{"compound": "NiFe", "space_group": "P-6m2", "system": "-2.4% uniaxial strain along [1-100], other dimensions held", "method": "PBEsol", "remark": "doubtful", "density of states within about 0.2 eV of the Fermi level [states/eV per atom]": 0.904}
{"compound": "RuHf3N2", "space_group": "#9", "method": "r2SCAN+D3(BJ)-ATM", "density of states within about 0.4 eV of the Fermi level [states/eV per atom]": 0.484}
{"compound": "CoPtNi2Si4", "space_group": "Pm", "method": "r2SCAN+rVV10", "density of states within about 0.2 eV of the Fermi level [states/eV per atom]": 0.279}
{"compound": "PtZrS2Se2", "system": "nanosheet, using the ZrSnS2Se2 cell parameters", "method": "WC", "calculated smallest direct gap [eV]": 0.756}
{"compound": "molybdenum(IV) telluride (MoTe2)", "system": "nanosheet", "method": "revPBE", "ionization potential [eV]": 4.80}
{"compound": "Sn7Si5", "space_group": "#156", "method": "PBE", "density of states within about 0.4 eV of the Fermi level [states/eV per atom]": 0.186}
{"compound": "MgS2", "space_group": "#166", "system": "initial space group C2/m", "method": "revPBE+D4", "volume [Å³/atom]": 19.9}
{"compound": "VDy4Ge3", "space_group": "#140", "method": "PBE", "volume [Å³/atom]": 21.8}
{"compound": "GaZnScC2", "space_group": "#115", "method": "MACE-MPA-0 (machine-learned potential)", "remark": "without LO-TO splitting", "highest zone-center phonon [cm-1]": 550}
{"compound": "Al4Sr", "space_group": "#139", "method": "AM05", "remark": "without LO-TO splitting", "highest zone-center phonon [cm-1]": 383}
{"compound": "HfNb2TaC3", "space_group": "#160", "method": "BLYP", "density of states within about 0.2 eV of the Fermi level [states/eV per atom]": 0.441}
{"compound": "ordered PbTe0.25Se0.75", "space_group": "#221", "system": "uniaxial [111] strain of -1.2%", "method": "PET-MAD-S 1.6 (machine-learned potential)", "lowest optical phonon at the zone centre (negative if imaginary) [cm⁻¹]": -35.97}
{"compound": "TaTiC2", "space_group": "#12", "system": "uniaxial [001] strain of +1.5%", "method": "PBEsol", "volume [Å³/atom]": 10.6}
{"compound": "In8N7As", "space_group": "#8", "system": "under biaxial strain of +1% in the (100) plane", "method": "PET-MAD-S 1.6 (machine-learned potential)", "energy relative to the unstrained cell [meV/atom]": 2.213, "mean in-plane stress, positive in tension [GPa]": 2.037}
{"compound": "ordered Hg0.5Zn0.5S", "space_group": "#186", "system": "at 4.5 GPa", "method": "r2SCAN", "lattice constant a [Å]": 3.880, "lattice constant c [Å]": 26.16, "density [g/cm³]": 6.427, "mean distance to the nearest neighbour [Å]": 2.340, "shortest distance from S to its first shell of neighbours [Å]": 2.272, "longest distance from S to its first shell of neighbours [Å]": 2.504}
{"compound": "SnHfS2Se2", "system": "nanosheet, using the HfTiS2Se2 cell parameters", "method": "PBEsol", "density of states within about 0.2 eV of the Fermi level [states/eV per atom]": 0.182}
{"compound": "SnPbSi6", "space_group": "R3m", "system": "on the lattice of SnGeSi6", "method": "PBE", "lowest optical phonon at the zone centre (negative if imaginary) [cm⁻¹]": 30.19}
{"compound": "Al2PtCo", "space_group": "#123", "system": "under biaxial strain of +1% in the (001) plane", "method": "r2SCAN", "calculated band gap [eV]": 0.00}
{"compound": "Cu3SbS4", "space_group": "#217", "system": "using the Na3SbS4 cell parameters", "method": "r2SCAN", "remark": "doubtful: the gap is so narrow that the bands may be inverted", "electron effective mass [m_e]": 0.17}
{"compound": "ordered InP0.625As0.375", "space_group": "#6", "system": "uniaxial [100] strain of +0.8%", "method": "PBE", "volume [Å³/atom]": 27.7}
{"compound": "Co2FeCrP2", "space_group": "#189", "method": "PET-OMat-S (machine-learned potential)", "elastic constant C44 [GPa]": 113.2}
{"compound": "ordered Mg0.125Zn0.875O", "space_group": "#156", "system": "under biaxial strain of -3% in the (0001) plane", "method": "PBEsol", "calculated smallest direct gap [eV]": 0.800}
{"compound": "LaRuSi", "space_group": "P4/nmm", "system": "-4.5% biaxial strain in the (001) plane", "method": "PBEsol", "lowest optical phonon at the zone centre (negative if imaginary) [cm⁻¹]": 98.64}
{"compound": "SnGaIn2Ti12", "space_group": "#187", "method": "MACE-MPA-0 (machine-learned potential)", "volume [Å³/atom]": 17.6}